DFT results

With r2SCAN, we obtain for the indium zirconium fluoride InZr3F15 (R-3c) an electrons per atom (filled shells, F 2p) of 5.6 and a band centre from the valence band top (filled shells, F 2p) of -1.69 eV.
Calculations on the cobalt tin oxide Co3SnO8 (P63mc) with r2SCAN+U yield an electrons per atom (filled shells, O 2p) of 4.8 and a band centre from the valence band top (filled shells, O 2p) of -2.85 eV.